According to PBE, a (001) film of TiSi2 (about 8 Å thick, with Hf for the outermost Ti) has a mean density of states in a window of roughly ±0.2 eV centred on E_F of 0.542 states/eV per atom.
According to MACE-MPA-0 (machine-learned potential), the (100) face of BaAl4 (I4/mmm, no. 139) (film 13.6 angstroms in thickness) has a surface energy of 0.73 J m⁻².
According to PBEsol, zirconium substituting for ruthenium in four-layer hexagonal barium ruthenate (1-in-8 replacement) has a mean density of states in a window of roughly ±0.4 eV centred on E_F of 0.560 states/eV per atom.
At the PBE level, CaGa3Si (I4mm) (remark: doubtful: the cell and its end members may not have kept one structure) shows an alloy formation enthalpy from the C2/m parent compounds CaGa4 and CaSi4 of 13.06 meV atom⁻¹.
At the PBEsol level, a sheet of Sn2Ge2SeS7 shows a mean distance to the closest neighbouring atom of 2.457 Å, a z_max − z_min of the atomic positions of 3.017 Å, a lattice constant a of 7.083 Å, a unit-cell edge length b of 12.30 Å, an average distance from Se to its 3 nearest neighbors of 2.592 Å and an average distance from S to its 3 nearest neighbors of 2.495 Å.
At the PBE level, the (110) face of Ti3Sn2Sb2 (C2/m, no. 12) (film 8.0 angstroms in thickness) (remark: doubtful: it includes the strain energy of another functional's geometry) shows a surface energy of 0.77 J m⁻².
At the revTPSS level, a neutral Al interstitial in In3Al3N4As2 (P3m1) (36-atom cell) shows a mean density of states in a window of roughly ±0.4 eV centred on E_F of 0.092 states/eV per atom.
At the PET-OMat-S (machine-learned potential) level, a neutral vacancy on the yttrium sublattice in YIn3N4 (Pm-3m, no. 221) (32-site supercell, all Δμ = 0 relative to the elemental phases) shows an energy of formation of 8.76 eV.
At the r2SCAN level, the (10-10) face of Al2InGa3Sb6 (P31m, no. 157) (film 6.6 angstroms in thickness) shows a VBM depth below vacuum of 5.24 eV.
At the r2SCAN+rVV10 level, a sheet of Bi2InSbTe3Se3 (Cm, no. 8) (2-layer) shows a theoretical bandgap of 0.63 eV.
According to MS2, chlorine substituting for sulfur (site 2 of 3) in Pt2S3Te (P3m1, no. 156) (1-in-12 replacement) has a mean density of states in a window of roughly ±0.4 eV centred on E_F of 0.241 states/eV per atom.
According to PBE, the (0001) face of LiMg2 (P6_3/mmc, no. 194) (film 22.7 angstroms in thickness) has a mean density of states in a window of roughly ±0.2 eV centred on E_F of 0.449 states/eV per atom.
According to LDA, the (010) face of WMoC2S2 (Cm, no. 8) (film 5.6 angstroms in thickness) has a mean distance to the closest neighbouring atom of 1.894 Å, a film thickness t from the outermost nuclear positions of 5.650 Å and a shortest nearest-neighbor distance of 1.307 Å.
According to PBE, Y2AlSnGe2 (C2/m, no. 12) has an average volume per atom of 22.2 Å^3/atom.
At the r2SCAN level, the (010) face of marcasite-type osmium diphosphide (Pnnm, no. 58) (film 14.7 angstroms in thickness) shows a CBM depth below vacuum of 4.86 eV.
In experiments on unstrained SiC (4H, P63mc), a = 3.081, c = 10.085 Å. According to PBE, 4H-silicon carbide (-0.75% biaxial strain in the (0001) plane) has a lattice constant a of 3.071 Å and a cell length c of 10.17 Å.